crystal	space group	functional	result
TiFeCo6	P4/mmm	r2SCAN meta-GGA	ε″ (interband, 0.5 eV) 40; ε″ (interband, 0.75 eV) 69; ε″ (interband, 1 eV) 78; ε″ (interband, 1.25 eV) 37; ε″ (interband, 1.5 eV) 30; ε″ (interband, 2 eV) 32
Ca2Pt2Ga	Immm	r2SCAN meta-GGA	ε″ (interband, 3 eV) 8.6; ε″ (interband, 5 eV) 5.5